Calculated properties

reconstructed bare β-Si3N4(0001), one impact of a neutral 50 eV Ar atom, θ = 75°, impact parameters 1.55 Å to N at 0.5 Å below the top and 1.64 Å to Si at 0.9 Å below the top, T = 0 K; r2SCAN molecular dynamics (remark: one trajectory, not a mean); greatest depth of the Ar (below the host's highest atom, negative above it): -0.90 Å; closest approach of the projectile to any N atom: 1.87 Å; closest approach of the projectile to any Si atom: 1.95 Å; greatest recoil energy of any of the slab's Si atoms: 0.78 eV; greatest recoil energy of any of the slab's N atoms: 2.62 eV
bare MgO(100) surface, one impact of a neutral 50 eV Ar atom, incidence 0° from the normal, target 0.1 Å from the outermost atom, O, straight path 0.09 Å from O at the top and 0.10 Å from Mg located 2.1 Å below the top, T_slab = 0 K; r2SCAN molecular dynamics (remark: one trajectory, not a mean); greatest depth of the Ar (below the host's highest atom, negative above it): 0.25 Å; closest approach of the projectile to any Mg atom: 1.96 Å; closest approach of the projectile to any O atom: 1.36 Å; greatest recoil energy of any of the slab's Mg atoms: 19.32 eV; greatest recoil energy of any of the slab's O atoms: 14.24 eV